Computed values

crystal & space group & case & functional & E$_{form}$ of the lowest-energy stoichiometric antisite pair [eV] \\
\hline
FeLi$_{2}$Pd$_{3}$ & No. 123 & elements: metals & DFT-r2SCAN & -0.28 \\